Crystal & Symmetry & Case & Method & Remark & Result \\
\hline
Cu$_{2}$O$_{4}$Sr & I4$_{1}$/a, tetragonal & n-type carriers & HSE06 + SOC & - & thermopower at room temperature for a doping level of 1e+18 cm⁻³ -641 μV/K; thermopower at room temperature for a doping level of 1e+19 cm⁻³ -443 μV/K; thermopower at room temperature for a doping level of 1e+20 cm⁻³ -251 μV/K; thermopower at room temperature for a doping level of 1e+21 cm⁻³ -91 μV/K \\
In2TeO6 & P321 & - & r2SCAN & - & highest polar longitudinal optical phonon frequency 757 cm^-1 \\
BaCa(SO$_{4}$)$_{2}$ & #164 & electrons & HSE06 + SOC & - & thermopower at room temperature for a doping level of 1e+18 cm⁻³ -436 μV/K; thermopower at room temperature for a doping level of 1e+19 cm⁻³ -243 μV/K; thermopower at room temperature for a doping level of 1e+20 cm⁻³ -86 μV/K \\
MoO$_{6}$Rb$_{2}$Se & Pnma, orthorhombic & - & r2SCAN & - & phonon contribution to the Helmholtz free energy (T = 50 K) 59 meV/atom; phonon contribution to the Helmholtz free energy (T = 100 K) 55 meV/atom; phonon contribution to the Helmholtz free energy (T = 200 K) 39 meV/atom; phonon contribution to the Helmholtz free energy (T = 298 K) 14 meV/atom; phonon contribution to the Helmholtz free energy (T = 600 K) -99 meV/atom; phonon contribution to the Helmholtz free energy (T = 1000 K) -303 meV/atom \\
beta-SeSn & - & p-type carriers & r²SCAN + SOC & The undoped crystal's own electrons and holes change the coefficient by 10 μV/K or more up to 10¹⁸ per cm³ at 600 K and up to 10¹⁹ at 900 K, and the second set's often at heavier doping and lower temperature too. Those values hang on the gap, and on giving electrons and holes the same relaxation time. r2SCAN usually makes a gap too narrow. HSE06 gives these bands a gap of 0.45 eV & thermopower at room temperature for a doping level of 1e+18 cm⁻³ 322 μV/K; thermopower at room temperature for a doping level of 1e+19 cm⁻³ 164 μV/K; thermopower at room temperature for a doping level of 1e+20 cm⁻³ 86 μV/K; thermopower at room temperature for a doping level of 1e+21 cm⁻³ 23 μV/K \\
AlO$_{6}$TaV & P4$_{2}$nm, tetragonal & - & HSE06 & - & ion-clamped dielectric constant 5.12; n 2.26; birefringence Δn 0.076; optical reflectivity at photon energies below E$_{g}$ 0.150; optical polarizability 12.6 Å³ per formula unit \\
Bi$_{2}$HfMgO$_{6}$ & R3, rhombohedral & p-type carriers & r²SCAN + SOC & - & thermopower at room temperature for a doping level of 1e+18 cm⁻³ 796 μV/K; thermopower at room temperature for a doping level of 1e+19 cm⁻³ 598 μV/K; thermopower at room temperature for a doping level of 1e+20 cm⁻³ 400 μV/K; thermopower at room temperature for a doping level of 1e+21 cm⁻³ 205 μV/K \\
BaS$_{4}$SrV & P2$_{1}$/m, monoclinic & - & r²SCAN+U+rVV10 and HSE06 & - & ion-clamped dielectric constant 5.17; n 2.27; birefringence Δn 0.189; optical reflectivity at photon energies below E$_{g}$ 0.151; optical polarizability 25.3 Å³ per formula unit; highest polar longitudinal optical phonon frequency 500 cm^-1 \\
Mg$_{2}$O$_{6}$ScTa & R3, rhombohedral & - & r2SCAN & - & Mg RMS displacement per axis at 0 K 0.050 angstrom; Sc RMS displacement per axis at 0 K 0.040 angstrom; Ta RMS displacement per axis at 0 K 0.027 angstrom; O RMS displacement per axis at 0 K 0.053 angstrom \\
Ca$_{4}$GeS$_{5}$ & I4, tetragonal & - & r2SCAN & - & ion-clamped dielectric constant 5.67; ionic dielectric constant ε$_{ion}$ 36.0; n 2.38; birefringence Δn 0.012; optical reflectivity at photon energies below E$_{g}$ 0.167; optical polarizability 33.2 Å³ per formula unit \\
Ag$_{3}$Al$_{2}$InSe$_{6}$ & I$\bar{4}$, tetragonal & n-type carriers & r²SCAN + SOC & - & thermopower at 900 K for a doping level of 1e+18 cm⁻³ -399 μV/K; thermopower at 900 K for a doping level of 1e+19 cm⁻³ -211 μV/K; thermopower at 900 K for a doping level of 1e+20 cm⁻³ -67 μV/K \\
Al$_{2}$Ga$_{2}$GeO$_{8}$ & C2/m, monoclinic & at 300 K & r2SCAN & - & single-grain lattice thermal conductivity κ$_{l}$ (a axis, 100 nm grain) 6.1 W/(m K); κ$_{L}$ along b in a single 100 nm grain 22 W/(m K); κ$_{L}$ ∥ c (within one 100 nm grain) 7.7 W/(m K) \\